First-principles data

Calculations on BiCu3Te4 (Fmm2) with r²SCAN yield a volume of 28.6 Å³/atom.